Simulation summary

Calculations on K3Ce3ZrS8 [R-3m] with r²SCAN+rVV10 shifted to the HSE06 gap yield a refractive index in the long-wavelength limit of 2.05, an ε<sub>∞</sub> of 4.19, an index of refraction at 589 nm of 2.12, an optical anisotropy Δn in the long-wavelength limit of 0.152, a birefringence value (Δn) at λ = 589 nm of 0.186 and a photon energy hν at the 1 per micron onset of direct absorption of 2.74 eV. Calculations on triclinic V<sub>3</sub>TeBr<sub>4</sub>Cl<sub>3</sub> [P1] with r²SCAN+U+rVV10 shifted to the HSE06 gap yield a refractive index in the long-wavelength limit of 2.26, an ε<sub>∞</sub> of 5.12, an index of refraction at 589 nm of 2.52, an optical anisotropy Δn in the long-wavelength limit of 0.240, a birefringence value (Δn) at λ = 589 nm of 0.599 and a photon energy hν at the 1 per micron onset of direct absorption of 1.98 eV.